DFT results

crystal & symmetry & system & functional & remark & result & observed \\
\hline
rocksalt titanium carbide & - & at 2 GPa & r2SCAN & - & density of states within about 0.2 eV of the Fermi level 0.128 states/eV per atom; melting point 3314 K & TiC (B1 (NaCl), Fm-3m) at ambient pressure: melting point = 3340 K (MC_x) \\
NaSc2FeO6 & R-3 & - & r2SCAN & - & largest spin moment on one atom 2.572 μB & - \\
SrPbTi2O6 & P4/mmm & +1% biaxial strain in the (001) plane & r2SCAN & - & lattice constant a 3.965 Å; lattice constant c 7.804 Å; density 6.586 g/cm³; mean distance to the nearest neighbour 2.127 Å; shortest distance from Pb to its first shell of neighbours 2.804 Å; longest distance from Pb to its first shell of neighbours 2.806 Å & - \\
orthorhombic TaNbW2 & Pmmm & - & PBEsol & without LO-TO splitting & top optical phonon 258 cm⁻¹ & - \\
orthorhombic TaVO4 & Pmn21 & - & HSEsol & - & largest spin moment on one atom 1.464 μB & - \\
tetragonal CsGeClI2 & P4/mmm & - & vdW-DF-cx & - & calculated band gap 0.35 eV & - \\
monoclinic Ga2GeSiO7 & Cm & - & r2SCAN+D3(BJ)-ATM & - & mean electron mass 0.35 electron masses & - \\
hexagonal CdIn2HfO6 & P-6m2 & - & PBEsol & - & density of states within about 0.2 eV of the Fermi level 0.111 states/eV per atom & - \\